Computed values

## PbSe2 (#140), W dopant on a Pb site, substitution level 1/8
HSE06 results
calculated energy separation between the highest filled and lowest empty states: 0.000 eV

## Ta2VO6 (#162)
PET-OMat-S (machine-learned potential) results
bulk modulus B_0: 121 GPa

## NbW4Mo (#12), Zr dopant on a W site (next to 2 Mo, 1 Nb and 5 W), substitution level 1/24
PBEsol results
remark: doubtful
density of states N(E) averaged over approximately E_F ± 0.4 eV: 0.472 states/eV per atom

## AuTlBr4 (#12), nanosheet, 3-layer stack
r2SCAN+rVV10 results
electron affinity χ: 5.93 eV

## ZrAg4 (#87), (110) slab, slab thickness = 9.2 Å
r2SCAN results
calculated band-gap energy: 0.00 eV

## Ti2WSi2 (#127), (100) slab, slab thickness = 9.7 Å
LDA results
density of states N(E) averaged over approximately E_F ± 0.2 eV: 0.788 states/eV per atom

## YMnFeGe2 (#119)
MACE-MPA-0 (machine-learned potential) results
atomic volume: 16.6 Å³ per atom

## Ti3MoAl2 (#164), (10-10) slab, slab thickness = 3.9 Å
r2SCAN+rVV10+SOC results
work function φ: 4.07 eV

## Ca2Pd2Cu (#71)
PBEsol results
θ_D^el: 279.1 K

## Cs2MoCl4Br2 (#139), Ba dopant on a Cs site, substitution level 1/8
PBEsol+DMFT results
maximum long-time d-shell magnetic moment in the paramagnetic phase: 2.088 Bohr magnetons
maximum instantaneous local moment of a d shell: 2.443 Bohr magnetons

## Li2CdGe (#225)
PET-MAD-S 1.6 (machine-learned potential) results
atomic volume: 16.3 Å³ per atom

## Ta3WMo2 (#123), (101) slab, slab thickness = 9.1 Å
PBEsol results
surface energy per unit area: 3.47 J m-2

## Ti3TaWC5 (#160), neutral Ti-on-Ta antisite defect, relative to the pure elements, supercell of 40 atoms
HSE06 results
remark: doubtful: it includes the strain energy of another functional's geometry
E_form: -0.59 eV

## InGa2P2Sb (#44), (010) slab, slab thickness = 10.3 Å
r2SCAN results
E_vac − E_VBM: 4.52 eV

## Fe10GaSn5 (#71)
r2SCAN results
net magnetic moment μ: 1.48 μ_B/atom

## NiAs-type MgSe
WC results
calculated band-gap energy: 2.31 eV
experiment: MgSe (zinc blende, F-43m): band gap = 4.05 eV (300 K)